DFT results

| crystal | symmetry | system | theory | remark | ΔH_sol (elemental solute reference) [eV] |
|---|---|---|---|---|---|
| pyrite-type SiP2 | - | Sb as a dilute alloying solute | DFT (r2SCAN) | it replaces Si; with a chemical potential of -0.43 eV for the replaced atom | 1.11 |
| hexagonal WC | P-6m2, no. 187 | Ni as a dilute alloying solute | DFT (r2SCAN) | it replaces W; with a chemical potential of -0.35 eV for the replaced atom | 3.17 |
| TiAl3 | I4/mmm | dilute La solute | DFT (r2SCAN) | it replaces Ti; with a chemical potential of -1.75 eV for the replaced atom | 0.64 |
| G-phase Ti6Ni16Si7 | - | Sb as a dilute alloying solute | DFT (r2SCAN) | it replaces Ti; with a chemical potential of -1.59 eV for the replaced atom | 0.36 |